Relaxed structures from a DFT study of AlH(CH3)Cl adsorbed on Al/Cu-terminated η2-CuAl(001) (axes b < c < a)

They can include metastable forms and reference structures, such as a clean host or a free molecule. Learned potentials proposed many of the starting structures, and made any amorphous part.

A slab (Al61CClCu55H4), relaxed in rev-vdW-DF2 with the first 80 atoms held:
122
Lattice="11.861 0 0 -5.7262 10.3872 0 0 0 30" pbc="T T F"
Al 3.222 1.439 6
Cu 5.719 1.651 6.026
Al -0.295 3.516 6
Cu 2.202 3.728 6.026
Al 8.048 5.594 6
Cu -1.315 5.806 6.026
Al 4.531 7.671 6
Cu 7.028 7.883 6.026
Al 1.013 9.749 6
Cu 3.511 9.961 6.026
Al 8.217 1.863 6.053
Al 4.699 3.94 6.053
Al 1.182 6.018 6.053
Al -2.335 8.095 6.053
Al 6.008 10.173 6.053
Cu 1.074 1.818 7.314
Cu 9.417 3.895 7.314
Cu 5.9 5.973 7.314
Cu 2.382 8.05 7.314
Cu -1.135 10.128 7.314
Cu 10.333 1.429 7.399
Cu 6.815 3.507 7.399
Cu 3.298 5.584 7.399
Cu -0.219 7.662 7.399
Cu -3.737 9.739 7.399
Al 5.745 1.694 8.638
Al 2.228 3.772 8.638
Al -1.29 5.849 8.638
Al 7.054 7.926 8.638
Al 3.536 10.004 8.638
Al 2.954 0.985 8.86
Al -0.563 3.063 8.86
Al 7.78 5.14 8.86
Al 4.263 7.217 8.86
Al 0.745 9.295 8.86
Al 0.163 0.276 9.083
Al 8.507 2.353 9.083
Al 4.989 4.431 9.083
Al 1.472 6.508 9.083
Al -2.046 8.586 9.083
Cu 7.436 0.541 10.321
Cu 3.919 2.618 10.321
Cu 0.401 4.696 10.321
Cu -3.116 6.773 10.321
Cu 5.227 8.851 10.321
Cu 4.834 0.152 10.406
Cu 1.317 2.229 10.406
Cu -2.201 4.307 10.406
Cu 6.143 6.384 10.406
Cu 2.625 8.462 10.406
Al 9.552 0.107 11.668
Cu 0.189 0.319 11.694
Al 2.686 0.531 11.72
Al 6.035 2.185 11.668
Cu 8.532 2.397 11.694
Al -0.832 2.608 11.72
Al 2.517 4.262 11.668
Cu 5.015 4.474 11.694
Al 7.512 4.686 11.72
Al -1 6.34 11.668
Cu 1.497 6.551 11.694
Al 3.995 6.763 11.72
Al -4.518 8.417 11.668
Cu -2.02 8.629 11.694
Al 0.477 8.841 11.72
Cu 7.404 0.486 12.982
Cu 3.886 2.564 12.982
Cu 0.369 4.641 12.982
Cu -3.148 6.718 12.982
Cu 5.195 8.796 12.982
Cu 4.802 0.097 13.067
Cu 1.284 2.175 13.067
Cu -2.233 4.252 13.067
Cu 6.111 6.33 13.067
Cu 2.593 8.407 13.067
Al 0.214 0.362 14.305
Al 8.557 2.44 14.305
Al 5.04 4.517 14.305
Al 1.523 6.595 14.305
Al -1.995 8.672 14.305
Al 5.778 1.763 14.522
Al 2.264 3.837 14.541
Al -1.248 5.915 14.528
Al 7.109 7.993 14.515
Al 3.561 10.077 14.529
Al 2.976 1.029 14.739
Al 0.739 9.344 14.729
Al -0.536 3.108 14.755
Al 7.815 5.186 14.751
Al 4.318 7.252 14.779
Cu 10.277 1.262 16.087
Cu 6.731 3.365 16.061
Cu 3.219 5.453 16.084
Cu -0.297 7.508 16.073
Cu 5.45 9.272 16.076
Cu -3.85 9.608 16.068
Cu 7.683 0.976 16.153
Cu 4.169 3.054 16.174
Cu 0.672 5.13 16.2
Cu -2.86 7.206 16.186
Al 8.929 3.045 17.118
Al 5.409 5.132 17.135
Al -1.643 9.29 17.112
Cu 3.036 1.123 17.226
Al 1.92 7.253 17.16
Cu 0.813 9.446 17.219
Al 5.512 1.298 17.296
Cu -0.473 3.183 17.254
Al 1.964 3.315 17.286
Cu 7.869 5.281 17.254
Al -1.522 5.435 17.291
Cu 4.382 7.386 17.325
Al 6.818 7.529 17.295
Al 0.53 0.862 17.406
Al 3.27 9.682 17.398
H 3.684 9.986 19.035
Al 4.841 8.688 19.363
Cl -5.398 10.366 19.603
H 3.66 7.386 21.227
C 4.563 8.014 21.183
H 5.416 7.394 21.499
H 4.451 8.837 21.905

A slab (Al61CClCu55H4), relaxed in rev-vdW-DF2 with the first 80 atoms held:
122
Lattice="11.861 0 0 -5.7262 10.3872 0 0 0 30" pbc="T T F"
Al 3.222 1.439 6
Cu 5.719 1.651 6.026
Al -0.295 3.516 6
Cu 2.202 3.728 6.026
Al 8.048 5.594 6
Cu -1.315 5.806 6.026
Al 4.531 7.671 6
Cu 7.028 7.883 6.026
Al 1.013 9.749 6
Cu 3.511 9.961 6.026
Al 8.217 1.863 6.053
Al 4.699 3.94 6.053
Al 1.182 6.018 6.053
Al -2.335 8.095 6.053
Al 6.008 10.173 6.053
Cu 1.074 1.818 7.314
Cu 9.417 3.895 7.314
Cu 5.9 5.973 7.314
Cu 2.382 8.05 7.314
Cu -1.135 10.128 7.314
Cu 10.333 1.429 7.399
Cu 6.815 3.507 7.399
Cu 3.298 5.584 7.399
Cu -0.219 7.662 7.399
Cu -3.737 9.739 7.399
Al 5.745 1.694 8.638
Al 2.228 3.772 8.638
Al -1.29 5.849 8.638
Al 7.054 7.926 8.638
Al 3.536 10.004 8.638
Al 2.954 0.985 8.86
Al -0.563 3.063 8.86
Al 7.78 5.14 8.86
Al 4.263 7.217 8.86
Al 0.745 9.295 8.86
Al 0.163 0.276 9.083
Al 8.507 2.353 9.083
Al 4.989 4.431 9.083
Al 1.472 6.508 9.083
Al -2.046 8.586 9.083
Cu 7.436 0.541 10.321
Cu 3.919 2.618 10.321
Cu 0.401 4.696 10.321
Cu -3.116 6.773 10.321
Cu 5.227 8.851 10.321
Cu 4.834 0.152 10.406
Cu 1.317 2.229 10.406
Cu -2.201 4.307 10.406
Cu 6.143 6.384 10.406
Cu 2.625 8.462 10.406
Al 9.552 0.107 11.668
Cu 0.189 0.319 11.694
Al 2.686 0.531 11.72
Al 6.035 2.185 11.668
Cu 8.532 2.397 11.694
Al -0.832 2.608 11.72
Al 2.517 4.262 11.668
Cu 5.015 4.474 11.694
Al 7.512 4.686 11.72
Al -1 6.34 11.668
Cu 1.497 6.551 11.694
Al 3.995 6.763 11.72
Al -4.518 8.417 11.668
Cu -2.02 8.629 11.694
Al 0.477 8.841 11.72
Cu 7.404 0.486 12.982
Cu 3.886 2.564 12.982
Cu 0.369 4.641 12.982
Cu -3.148 6.718 12.982
Cu 5.195 8.796 12.982
Cu 4.802 0.097 13.067
Cu 1.284 2.175 13.067
Cu -2.233 4.252 13.067
Cu 6.111 6.33 13.067
Cu 2.593 8.407 13.067
Al 0.214 0.362 14.305
Al 8.557 2.44 14.305
Al 5.04 4.517 14.305
Al 1.523 6.595 14.305
Al -1.995 8.672 14.305
Al 5.783 1.764 14.53
Al 2.268 3.831 14.535
Al -1.256 5.918 14.533
Al 7.09 7.986 14.533
Al 3.572 10.063 14.572
Al 2.99 1.04 14.746
Al 7.808 5.185 14.728
Al 4.304 7.241 14.731
Al 0.746 9.345 14.737
Al -0.535 3.108 14.787
Cu 7.694 0.969 16.144
Cu 6.74 3.376 16.059
Cu 3.202 5.45 16.07
Cu -0.296 7.516 16.078
Cu -3.8 9.597 16.051
Cu 10.207 1.307 16.181
Cu 4.188 3.069 16.183
Cu 0.642 5.117 16.18
Cu -2.852 7.227 16.181
Cu 5.474 9.301 16.162
Al 0.672 1.046 16.991
Al 5.41 5.157 17.111
Al -1.61 9.313 17.119
Cu 7.848 5.341 17.216
Al 1.898 7.235 17.15
Cu 4.352 7.376 17.223
Cu 0.839 9.453 17.237
Cu 3.087 1.155 17.252
Al 5.554 1.319 17.32
Cu -0.493 3.202 17.329
Al 2.01 3.407 17.337
Al -1.554 5.425 17.291
Al 6.812 7.577 17.318
Al 8.806 3.086 17.356
Al 3.311 9.63 17.448
Al 10.416 1.32 18.944
H 3.741 10.255 18.972
Cl 8.585 2.518 19.67
H 0.621 0.287 20.125
C -0.177 0.989 20.414
H 0.302 1.93 20.725
H 11.147 0.56 21.275

A slab (Al61CClCu55H4), relaxed in rev-vdW-DF2 with the first 80 atoms held:
122
Lattice="11.861 0 0 -5.7262 10.3872 0 0 0 30" pbc="T T F"
Al 3.222 1.439 6
Cu 5.719 1.651 6.026
Al -0.295 3.516 6
Cu 2.202 3.728 6.026
Al 8.048 5.594 6
Cu -1.315 5.806 6.026
Al 4.531 7.671 6
Cu 7.028 7.883 6.026
Al 1.013 9.749 6
Cu 3.511 9.961 6.026
Al 8.217 1.863 6.053
Al 4.699 3.94 6.053
Al 1.182 6.018 6.053
Al -2.335 8.095 6.053
Al 6.008 10.173 6.053
Cu 1.074 1.818 7.314
Cu 9.417 3.895 7.314
Cu 5.9 5.973 7.314
Cu 2.382 8.05 7.314
Cu -1.135 10.128 7.314
Cu 10.333 1.429 7.399
Cu 6.815 3.507 7.399
Cu 3.298 5.584 7.399
Cu -0.219 7.662 7.399
Cu -3.737 9.739 7.399
Al 5.745 1.694 8.638
Al 2.228 3.772 8.638
Al -1.29 5.849 8.638
Al 7.054 7.926 8.638
Al 3.536 10.004 8.638
Al 2.954 0.985 8.86
Al -0.563 3.063 8.86
Al 7.78 5.14 8.86
Al 4.263 7.217 8.86
Al 0.745 9.295 8.86
Al 0.163 0.276 9.083
Al 8.507 2.353 9.083
Al 4.989 4.431 9.083
Al 1.472 6.508 9.083
Al -2.046 8.586 9.083
Cu 7.436 0.541 10.321
Cu 3.919 2.618 10.321
Cu 0.401 4.696 10.321
Cu -3.116 6.773 10.321
Cu 5.227 8.851 10.321
Cu 4.834 0.152 10.406
Cu 1.317 2.229 10.406
Cu -2.201 4.307 10.406
Cu 6.143 6.384 10.406
Cu 2.625 8.462 10.406
Al 9.552 0.107 11.668
Cu 0.189 0.319 11.694
Al 2.686 0.531 11.72
Al 6.035 2.185 11.668
Cu 8.532 2.397 11.694
Al -0.832 2.608 11.72
Al 2.517 4.262 11.668
Cu 5.015 4.474 11.694
Al 7.512 4.686 11.72
Al -1 6.34 11.668
Cu 1.497 6.551 11.694
Al 3.995 6.763 11.72
Al -4.518 8.417 11.668
Cu -2.02 8.629 11.694
Al 0.477 8.841 11.72
Cu 7.404 0.486 12.982
Cu 3.886 2.564 12.982
Cu 0.369 4.641 12.982
Cu -3.148 6.718 12.982
Cu 5.195 8.796 12.982
Cu 4.802 0.097 13.067
Cu 1.284 2.175 13.067
Cu -2.233 4.252 13.067
Cu 6.111 6.33 13.067
Cu 2.593 8.407 13.067
Al 0.214 0.362 14.305
Al 8.557 2.44 14.305
Al 5.04 4.517 14.305
Al 1.523 6.595 14.305
Al -1.995 8.672 14.305
Al 5.805 1.755 14.511
Al 2.251 3.858 14.506
Al -1.246 5.92 14.53
Al 7.097 7.996 14.519
Al 3.576 10.08 14.528
Al 2.981 1.03 14.74
Al -0.536 3.104 14.757
Al 7.811 5.193 14.765
Al 4.288 7.267 14.755
Al 0.773 9.339 14.756
Cu -3.815 9.606 16.034
Cu 10.284 1.259 16.107
Cu 4.17 3.044 16.103
Cu 6.729 3.355 16.078
Cu 3.208 5.435 16.074
Cu -0.337 7.532 16.099
Cu 5.485 9.272 16.145
Cu 7.686 0.97 16.183
Cu 0.655 5.122 16.184
Cu -2.87 7.207 16.165
Al 8.938 3.051 17.114
Al 5.407 5.14 17.122
Al 1.878 7.223 17.111
Cu 3.042 1.151 17.218
Al 5.462 1.243 17.267
Cu -0.459 3.174 17.258
Al 1.977 3.323 17.271
Cu 7.87 5.284 17.267
Al -1.521 5.439 17.299
Cu 4.348 7.365 17.257
Al 6.826 7.544 17.296
Cu 0.796 9.439 17.261
Al 3.293 9.604 17.297
Al 0.563 0.855 17.416
Al -1.727 9.191 17.419
H -2.229 9.043 19.099
Al 2.915 0.313 19.438
Cl 0.602 0.034 19.678
C 3.623 0.827 21.189
H 4.724 0.826 21.18
H 3.288 1.84 21.46
H 3.288 0.137 21.978

A slab (Al61CClCu55H4), relaxed in rev-vdW-DF2 with the first 80 atoms held:
122
Lattice="11.861 0 0 -5.7262 10.3872 0 0 0 30" pbc="T T F"
Al 3.222 1.439 6
Cu 5.719 1.651 6.026
Al -0.295 3.516 6
Cu 2.202 3.728 6.026
Al 8.048 5.594 6
Cu -1.315 5.806 6.026
Al 4.531 7.671 6
Cu 7.028 7.883 6.026
Al 1.013 9.749 6
Cu 3.511 9.961 6.026
Al 8.217 1.863 6.053
Al 4.699 3.94 6.053
Al 1.182 6.018 6.053
Al -2.335 8.095 6.053
Al 6.008 10.173 6.053
Cu 1.074 1.818 7.314
Cu 9.417 3.895 7.314
Cu 5.9 5.973 7.314
Cu 2.382 8.05 7.314
Cu -1.135 10.128 7.314
Cu 10.333 1.429 7.399
Cu 6.815 3.507 7.399
Cu 3.298 5.584 7.399
Cu -0.219 7.662 7.399
Cu -3.737 9.739 7.399
Al 5.745 1.694 8.638
Al 2.228 3.772 8.638
Al -1.29 5.849 8.638
Al 7.054 7.926 8.638
Al 3.536 10.004 8.638
Al 2.954 0.985 8.86
Al -0.563 3.063 8.86
Al 7.78 5.14 8.86
Al 4.263 7.217 8.86
Al 0.745 9.295 8.86
Al 0.163 0.276 9.083
Al 8.507 2.353 9.083
Al 4.989 4.431 9.083
Al 1.472 6.508 9.083
Al -2.046 8.586 9.083
Cu 7.436 0.541 10.321
Cu 3.919 2.618 10.321
Cu 0.401 4.696 10.321
Cu -3.116 6.773 10.321
Cu 5.227 8.851 10.321
Cu 4.834 0.152 10.406
Cu 1.317 2.229 10.406
Cu -2.201 4.307 10.406
Cu 6.143 6.384 10.406
Cu 2.625 8.462 10.406
Al 9.552 0.107 11.668
Cu 0.189 0.319 11.694
Al 2.686 0.531 11.72
Al 6.035 2.185 11.668
Cu 8.532 2.397 11.694
Al -0.832 2.608 11.72
Al 2.517 4.262 11.668
Cu 5.015 4.474 11.694
Al 7.512 4.686 11.72
Al -1 6.34 11.668
Cu 1.497 6.551 11.694
Al 3.995 6.763 11.72
Al -4.518 8.417 11.668
Cu -2.02 8.629 11.694
Al 0.477 8.841 11.72
Cu 7.404 0.486 12.982
Cu 3.886 2.564 12.982
Cu 0.369 4.641 12.982
Cu -3.148 6.718 12.982
Cu 5.195 8.796 12.982
Cu 4.802 0.097 13.067
Cu 1.284 2.175 13.067
Cu -2.233 4.252 13.067
Cu 6.111 6.33 13.067
Cu 2.593 8.407 13.067
Al 0.214 0.362 14.305
Al 8.557 2.44 14.305
Al 5.04 4.517 14.305
Al 1.523 6.595 14.305
Al -1.995 8.672 14.305
Al 5.788 1.756 14.522
Al 2.269 3.83 14.536
Al -1.243 5.927 14.507
Al 7.083 7.997 14.526
Al 3.576 10.068 14.546
Al 2.995 1.004 14.72
Al 7.797 5.188 14.741
Al 0.775 9.342 14.743
Al -0.553 3.146 14.801
Al 4.291 7.263 14.751
Cu 10.263 1.305 16.092
Cu 4.178 3.038 16.142
Cu 6.733 3.36 16.061
Cu 0.682 5.103 16.146
Cu 3.187 5.454 16.075
Cu -2.886 7.213 16.15
Cu -0.281 7.508 16.056
Cu -3.834 9.598 16.07
Cu 7.702 0.97 16.184
Cu 5.474 9.301 16.201
Al 0.604 1.03 17.149
Al 8.929 3.064 17.14
Al 5.38 5.129 17.119
Al -1.624 9.264 17.118
Cu 3.064 1.101 17.206
Cu 7.836 5.286 17.244
Al -1.579 5.461 17.224
Cu 0.827 9.431 17.238
Al 5.513 1.296 17.294
Cu 4.328 7.358 17.25
Al 6.8 7.526 17.296
Al 3.268 9.56 17.298
Cu -0.435 3.27 17.368
Al 2.102 3.357 17.427
Al 1.815 7.118 17.406
H 1.335 6.504 18.945
Al 0.434 5.033 19.158
Cl 2.413 3.92 19.694
H -1.358 6.016 20.733
C -0.548 5.278 20.843
H -1.003 4.325 21.155
H 0.13 5.621 21.64

A slab (Al61CClCu55H4), relaxed in rev-vdW-DF2 with the first 80 atoms held:
122
Lattice="11.861 0 0 -5.7262 10.3872 0 0 0 30" pbc="T T F"
Al 3.222 1.439 6
Cu 5.719 1.651 6.026
Al -0.295 3.516 6
Cu 2.202 3.728 6.026
Al 8.048 5.594 6
Cu -1.315 5.806 6.026
Al 4.531 7.671 6
Cu 7.028 7.883 6.026
Al 1.013 9.749 6
Cu 3.511 9.961 6.026
Al 8.217 1.863 6.053
Al 4.699 3.94 6.053
Al 1.182 6.018 6.053
Al -2.335 8.095 6.053
Al 6.008 10.173 6.053
Cu 1.074 1.818 7.314
Cu 9.417 3.895 7.314
Cu 5.9 5.973 7.314
Cu 2.382 8.05 7.314
Cu -1.135 10.128 7.314
Cu 10.333 1.429 7.399
Cu 6.815 3.507 7.399
Cu 3.298 5.584 7.399
Cu -0.219 7.662 7.399
Cu -3.737 9.739 7.399
Al 5.745 1.694 8.638
Al 2.228 3.772 8.638
Al -1.29 5.849 8.638
Al 7.054 7.926 8.638
Al 3.536 10.004 8.638
Al 2.954 0.985 8.86
Al -0.563 3.063 8.86
Al 7.78 5.14 8.86
Al 4.263 7.217 8.86
Al 0.745 9.295 8.86
Al 0.163 0.276 9.083
Al 8.507 2.353 9.083
Al 4.989 4.431 9.083
Al 1.472 6.508 9.083
Al -2.046 8.586 9.083
Cu 7.436 0.541 10.321
Cu 3.919 2.618 10.321
Cu 0.401 4.696 10.321
Cu -3.116 6.773 10.321
Cu 5.227 8.851 10.321
Cu 4.834 0.152 10.406
Cu 1.317 2.229 10.406
Cu -2.201 4.307 10.406
Cu 6.143 6.384 10.406
Cu 2.625 8.462 10.406
Al 9.552 0.107 11.668
Cu 0.189 0.319 11.694
Al 2.686 0.531 11.72
Al 6.035 2.185 11.668
Cu 8.532 2.397 11.694
Al -0.832 2.608 11.72
Al 2.517 4.262 11.668
Cu 5.015 4.474 11.694
Al 7.512 4.686 11.72
Al -1 6.34 11.668
Cu 1.497 6.551 11.694
Al 3.995 6.763 11.72
Al -4.518 8.417 11.668
Cu -2.02 8.629 11.694
Al 0.477 8.841 11.72
Cu 7.404 0.486 12.982
Cu 3.886 2.564 12.982
Cu 0.369 4.641 12.982
Cu -3.148 6.718 12.982
Cu 5.195 8.796 12.982
Cu 4.802 0.097 13.067
Cu 1.284 2.175 13.067
Cu -2.233 4.252 13.067
Cu 6.111 6.33 13.067
Cu 2.593 8.407 13.067
Al 0.214 0.362 14.305
Al 8.557 2.44 14.305
Al 5.04 4.517 14.305
Al 1.523 6.595 14.305
Al -1.995 8.672 14.305
Al 5.782 1.761 14.522
Al 2.263 3.836 14.545
Al -1.245 5.912 14.528
Al 7.092 8.001 14.519
Al 3.568 10.063 14.544
Al 2.981 1.033 14.738
Al 7.817 5.177 14.74
Al 0.74 9.344 14.724
Al -0.538 3.108 14.752
Al 4.326 7.258 14.775
Cu 10.271 1.266 16.087
Cu 6.728 3.365 16.06
Cu 3.219 5.461 16.084
Cu -0.298 7.515 16.07
Cu -3.836 9.614 16.053
Cu 7.686 0.973 16.153
Cu 4.17 3.06 16.18
Cu 0.673 5.136 16.197
Cu -2.849 7.197 16.16
Cu 5.459 9.29 16.166
Al 8.935 3.049 17.106
Al 5.408 5.14 17.14
Al -1.655 9.286 17.128
Cu 3.041 1.13 17.232
Cu -0.47 3.203 17.248
Cu 7.879 5.265 17.245
Al 1.912 7.26 17.154
Cu 0.797 9.45 17.215
Al 5.511 1.301 17.295
Al 1.977 3.34 17.3
Al -1.519 5.447 17.299
Cu 4.367 7.403 17.312
Al 6.851 7.487 17.257
Al 0.553 0.908 17.372
Al 3.239 9.699 17.453
H 0.209 0.232 18.921
Al 5.36 9.208 18.945
H 8.361 0.226 19.34
C 3.63 10.212 19.606
H 9.901 0.697 20.007
H 3.422 9.495 20.417
Cl 6.144 8.269 20.716
